PBEsol run on Li2CdSiTe2Se2 [C2] finished: directionally averaged hole effective mass (harmonic mean) = 1.183 m₀, arithmetic mean of the Voigt and Reuss shear moduli = 12.75 GPa, Young's modulus (Voigt–Reuss–Hill average) = 33.93 GPa, highest zone-center phonon frequency of the computed cell = 418.6 cm⁻¹, enthalpy of mixing ΔH_mix from the I-42m end members Li2CdSiSe4 and Li2CdSiTe4 = 2.527 meV/atom, Poisson's ratio (Voigt–Reuss–Hill average) = 0.331
HSEsol run on Ga2SiTe [I-42d] finished: directionally averaged hole effective mass (harmonic mean) = 0.172 m₀
r2SCAN+rVV10 run on CdSnAt4 [P21/m] finished: directionally averaged hole effective mass (harmonic mean) = 0.669 m₀, arithmetic mean of the Voigt and Reuss shear moduli = 7.79 GPa, Young's modulus (Voigt–Reuss–Hill average) = 20.25 GPa, enthalpy of mixing ΔH_mix from the R-3m end members CdAt2 and SnAt2 = 9.649 meV/atom, Poisson's ratio (Voigt–Reuss–Hill average) = 0.300
r2SCAN+rVV10 run on Ti3Fe2Ru4Si3 [Imm2] finished: directionally averaged hole effective mass (harmonic mean) = 0.280 m₀, enthalpy of mixing ΔH_mix from the Fm-3m end members TiFe2Si and TiRu2Si = 33.14 meV/atom
LDA run on ordered Ba2Mg0.5Zn0.5Bi2 [I222] finished: directionally averaged hole effective mass (harmonic mean) = 0.186 m₀
mBEEF run on Zn2InPN4 [Pmn21] (remark: doubtful) finished: directionally averaged hole effective mass (harmonic mean) = 0.986 m₀
r2SCAN+rVV10 run on SrSnS3 [R-3] (remark: doubtful) finished: directionally averaged hole effective mass (harmonic mean) = 1.342 m₀
AM05 run on GeC7 [Cm] finished: directionally averaged hole effective mass (harmonic mean) = 0.536 m₀